Calculated properties

## Si vacancy with N in place of C beside it near the interface of SiO2 on the polar faces of 4H-SiC, 3.2 Å into the 4H-SiC from its (0001) silicon-face interface with SiO2 (interface 1)
r2SCAN meta-GGA results
remark: one site in one model; a broken-symmetry spin state; the same calculation in HSE06 missed its lab check
Fermi level above the 4H-SiC VBM at which charge states 0 and -1 have equal formation energy: 0.95 eV

## perovskite SrZrO3 with 1 Ta for Zr and 1 N for O in 8 formula units, lowest arrangement found, stress-free, space group P1
DFT (PBEsol) results
remark: not checked against measurements
calculated electronic band gap: 2.8 eV

## one Ne atom on free-standing monolayer 1H-WS2 with a vacancy of one W and three of its S neighbours (cut from the upper face), at the saddle point for passage through the sheet
HSE06-D3(BJ) on r²SCAN+rVV10 geometries results
remark: the defect has reconstructed, with an atom moved to another site
calculated electronic bandgap at the Gamma point (periodic sheet, 77 atoms): 0.99 eV

## MgO (Fm-3m), Sc on Mg's site next to a vacancy of Mg, charge +1, spin 1, about C2v symmetry, nucleus: Sc with 6 O at 2.04 to 2.18 Å, part of the defect, 4.6 Å from the atom with the most spin
HSE06 hybrid DFT results
remark: transition-metal guests' couplings missed their lab check; HSE06, which gave the structure, may spread the hole too far
smallest-magnitude principal value of the ⁴⁵Sc hyperfine tensor: -0.13 MHz
middle-magnitude principal ⁴⁵Sc HFCC: 0.17 MHz
⁴⁵Sc A-tensor principal component of largest magnitude: -0.33 MHz
⁴⁵Sc contact hyperfine coupling due to core spin polarization: 0.04 MHz

## subsurface interstitial S under the stepped Ir(211) surface, 1.4 S atoms/nm², most stable site 2.15 to 4.3 Å deep
r²SCAN+rVV10 on rescaled rev-vdW-DF2 geometries results
remark: the same calculation in rev-vdW-DF2 missed its lab check on pure metals; metastable, as a structure with a displaced host atom lies over 1 eV lower
E_abs(S) relative to gas-phase H2S minus H2 (negative = energetically favorable): 4.79 eV
E − E(S on surface): 7.41 eV

## β-Si3N4(0001) with 6.0 NH2 and 6.0 NH per nm², after 6.0 exchanges per nm² of NH2 for Cl, one impact of a neutral 25 eV Ar atom, incident along the normal, on a line that passes 0.08 Å from H 0.7 Å above the top and 0.49 Å from N 0.1 Å below the top, slab at 0 K
r²SCAN molecular dynamics results
remark: one trajectory, not a mean
max. recoil energy (target N atoms): 4.81 eV
max. recoil energy (target H atoms): 3.10 eV
max. recoil energy (target Cl atoms): 0.53 eV

## amorphous In-Ga oxide (In:Ga = 2:1), O atom (bonded to 3 In and 1 Ga; 3.56 Å from the defect) at two interstitial H from a split H2 (charge 0; as one H on metal and a hydroxyl; the metals nearest to either H are In at 1.8 Å, Ga at 2.6 Å, In at 2.7 Å, In at 2.7 Å and In at 2.8 Å)
LAK on r²SCAN geometries results
remark: such values missed their lab check; a learned potential made the glass; the sign means little, as η is near 1
¹⁷O NMR quadrupolar coupling parameter C_Q: 1.43 MHz

## TiN(001)/a-HfO2/a-SiO2/TiN(001) with 1.7 nm⁻² of excess O, O atom (bonded to 2 Si at 1.59 to 1.66 Å with an angle of 166°; 2.2 Å from the defect's centre; 4.0 Å into the amorphous SiO2 from the electrode's outer plane) at an O vacancy (2.0 Å into the amorphous SiO2 from the electrode's outer plane) in a stack
r²SCAN ΔSCF results
remark: atoms' shifts narrowly missed their lab check; one small model of the interface; the stack has a lower, rebuilt form
ΔBE (O 1s, same atom, with defect minus without): -0.92 eV

## C on Te's site beside a vacancy of Te across the layer in free-standing monolayer 2H-MoTe2
HSE06 hybrid DFT results
remark: may be a broken-symmetry spin state; such sites, shapes and spins missed their lab check
total spin moment, charge state -1: 1 μB
total spin moment, charge state -2: 2 μB

## SiO2(101) (α-cristobalite, 4.9 single silanols/nm²), band of the torsion of OH bonded to Si (one mode per cell) at the reacting site after the step O-H* + Hf(OEt)4 → O-Hf(OEt)3* + EtOH, 1.6 nm² supercell
rev-vdW-DF2 results
remark: not checked against measurements; the product may have lower forms
IR intensity per cell from the dynamic dipole normal to the surface: 26 km/mol

## precursor complex in the gas-phase ligand metathesis of TaH(CH3)3Cl with AlH3 giving TaH2(CH3)3 and AlH2Cl, spin multiplicity 1
ωB97M-V//ωB97X-D3(BJ) results
remark: not checked against measurements
H − H(separated reactants) at 298 K: -125.5 kJ mol⁻¹

## Ge–Ge bond rupture on H₂O attack in aqueous medium (germanium represented by the cluster GeH2(GeH3)–GeH3), direct path (no adduct), 1 extra explicit water, pure water
r²SCAN-D4/SMD//B3LYP-D4 results
remark: this method missed its lab check; a lower path may exist; ωB97M-V's barriers for Ge and SiGe are far above those from measured etch rates
Δ‡G at 25 °C (greatest increase from the reactants or any preceding local minimum): 183.2 kJ mol⁻¹
base-10 logarithm of the per-bond Eyring rate (s⁻¹) in neat water at 25 °C: -19.3

## zinc blende InP, Co at the In position (CoIn), most favourable atomic arrangement for each defect charge
HSE06 hybrid DFT results
formation enthalpy change ΔHf of the defect (q = -1, EF = E_VBM) at -1.5% hydrostatic volumetric strain: -93 meV
formation enthalpy change ΔHf of the defect (q = -1, EF = E_VBM) at +1.5% hydrostatic volumetric strain: 87 meV
strain-induced shift in formation energy under -2% in-plane biaxial strain on (001), q = -1, EF = E_VBM: -194 meV
strain-induced shift in formation energy under +2% in-plane biaxial strain on (001), q = -1, EF = E_VBM: -22 meV
change in defect formation energy at -1% strain under uniaxial stress along [110], charge state -1, Fermi level at the VBM: -80 meV
change in defect formation energy at +1% strain under uniaxial stress along [110], charge state -1, Fermi level at the VBM: -5 meV

## amorphous In-Ga-Zn oxide (In:Ga:Zn = 1:3:6), Zn atom (neighbours O at 1.85, 1.90 and 1.94 Å; nearest metal Ga at 2.98 Å; 2.41 Å from the defect) at an O vacancy (charge +2; the missing O was bonded to 2 Ga and 1 Zn; nearest metals Ga at 1.6 Å, Ga at 2.0 Å, Zn at 2.4 Å, Ga at 3.3 Å and Zn at 3.3 Å)
LAK ΔSCF on r²SCAN geometries results
remark: not checked against measurements; a learned potential made the glass; includes a lasting rearrangement of the glass; without the cell's charged background, about 0.2 eV higher per unit of positive charge
ΔEB(Zn 2p) with respect to the pristine-film Zn average: 1.17 eV

## hexagonal BN, pair made of Si at the B position and antisite B on the N sublattice (SiB–BN), at the measured lattice, charge -1, atom: Si with 2 N at 1.69 Å and 1 B at 1.75 Å, part of the defect
r²SCAN ΔSCF results
remark: such values missed their lab check; the frozen core may make Si's shifts 10 to 20% too large
Si 2p XPS chemical shift vs. Si on the B site (q = +1): -4.36 eV
Si 2p BE shift due to initial-state effects, relative to the Si-on-B defect at q = +1: -3.82 eV
final-state component of the Si 2p CLS (vs. Si_B with q = +1): -0.54 eV

## TiAl3 (I4/mmm), free-standing 2.88 nm thick (101) film, D0_22, 33-layer slab, both surfaces Al-terminated, cleavage plane 0.87 Å above the next Al plane, T = 300 K, transport along [010]
r2SCAN meta-GGA results
remark: not checked against measurements
G_ball/W: 16.5 G₀/nm
area-normalized ballistic conductance: 0.445 ×10¹⁵ S/m²
ballistic conductance per unit area relative to bulk: 0.808
conductivity ratio σ/σ_bulk assuming equal, constant relaxation times: 0.677

## gaseous Ru(acac), name: (acetylacetonato)ruthenium
G0W0@ωB97X-D3(BJ)//ωB97X-D3(BJ) results
remark: not checked against measurements; a ground state's spin is unsure
binding energy of occupied level 13, counted from the highest, with levels of like energy grouped: 14.4 eV
binding energy of occupied level 14, counted from the highest, with levels of like energy grouped: 14.9 eV
binding energy of occupied level 15, counted from the highest, with levels of like energy grouped: 15.9 eV
binding energy of occupied level 16, counted from the highest, with levels of like energy grouped: 16.4 eV
binding energy of occupied level 17, counted from the highest, with levels of like energy grouped: 17.5 eV
binding energy of occupied level 18, counted from the highest, with levels of like energy grouped: 19.1 eV

## monoclinic ZrO2 (P21/c), Ga on Zr's site next to a vacancy of O, charge +2, spin 1/2, on the O site with 3 Zr at a mean 2.09 Å, about C1 symmetry
PBEsol on HSE06 geometries results
total spin-up minus spin-down population of the Ga atoms: -0.01 electrons
total spin-up minus spin-down population of the O atoms: 1.03 electrons
total spin-up minus spin-down population of the Zr atoms: -0.02 electrons

## reaction in which H2O2 in water oxidizes the indium–arsenic bond of the InAs model cluster In(OH)2(H2O)-AsH2, 3 additional explicit water molecules, 1 M etchant, stepwise oxidation
r²SCAN-D4/SMD//B3LYP-D4 results
remark: this method missed its lab check; the change with temperature is unreliable; the metal has fewer neighbors than in many solids, so may react far more easily than its film; the metal may hold too few waters; ωB97M-V's barriers on metals are below measured ones
log10 of the reaction rate per bond in 1/s from the Eyring equation at 80 °C with 1 M etchant: 2.7

## MoC (P-6m2), Mn migration by the vacancy mechanism, on Mo's site, paired with a vacancy of Mo, rich limits set by the pure elements or spontaneous vacancies, ignoring other compounds
RPBE on r²SCAN geometries results
remark: the same calculation in r2SCAN missed its lab check; diffusion in real samples may be far faster
activation energy of diffusion with equilibrium vacancies, Mo-rich: 8.45 eV
activation energy of diffusion with equilibrium vacancies, C-rich: 8.08 eV

## polar orthorhombic (Pca21) ZrO2 with Be on 3.12% of the cation sites and compensating vacancies on 1.56% of the O sites, (001) film at 0% biaxial strain, one quasi-random Zr31BeO63 cell, uniform polarization reversal through the tetragonal structure
DFT (PBEsol) results
remark: the same calculation in r2SCAN+rVV10 missed its lab check; real films switch at far lower fields
homogeneous-switching coercive field from the path's steepest slope, forward: 6.7 MV/cm
intrinsic coercive field from the maximum slope of the switching path, backward: 15.1 MV/cm

## HCOO adsorbed on Ru(0001) precovered with 5.9 O per nm², 1.02 nm² cell
r²SCAN+rVV10//rev-vdW-DF2 results
remark: the same calculation in rev-vdW-DF2 missed its lab check on clean surfaces
formation energy relative to H2O(g), CH4(g) and H2(g): 0.96 eV
change in adsorption energy relative to the clean surface (positive = weaker binding): 0.22 eV

## F occupying the oxygen site in amorphous 2:2:1 In-Ga-Zn oxide, charge state +1, fluoride ion, F–In bond lengths 2.17, 2.26 and 2.27 Å
r2SCAN meta-GGA results
remark: a learned potential made the glass
highest harmonic LVM wavenumber of the defect in a rigid host: 383 cm-1
QTAIM charge of that F atom: -0.79 e

## SiH3CH3* → SiH2CH3* + H*, Co/Si-terminated CoSi(100), 3.2 Me-amd nm⁻² precoverage, 1.56 nm² cell, Me-amd: N,N'-dimethylacetamidinate
rev-vdW-DF2 results
remark: this method missed its lab check on clean surfaces' barriers; it may split as it lands; the layer has a lower arrangement that the search missed
activation energy (Ea) relative to the adsorbed reactant state: 0.68 eV